DFT results

At the HSE06-D3(BJ)//r²SCAN+rVV10 with a ωB97M-V cluster correction level, the etch step (*O)2SiF2 + HF(g) + MeOH(g) → (*O)SiF3 + *OH + CH3OH(g) (HF breaking the Si-O back bond, with MeOH as the proton's relay; once the site has reacted with 1 HF) on amorphous SiO<sub>2</sub> with a surface OH concentration of 4.1 × 10¹⁴ cm⁻² (at the Si that starts bonded to F at 1.57, F at 1.58, O at 1.60 and O at 1.61 Å, whose 1.61 Å bond breaks, 1.45 nm² cell) (remark: not checked against measurements; one patch of a glass that a learned potential made; one site of one small amorphous model; the surface is metastable, as it has a lower form) shows a total adsorption energy of the two co-adsorbed reactants (negative for exothermic adsorption) of -1.50 eV, a reaction energy ΔE<sub>r</sub> (free reactants → free products) of -0.59 eV, a relative energy of the adsorbed product state (separated reactants = 0) of -1.20 eV and a desorption energy of the gas-phase product of 0.61 eV.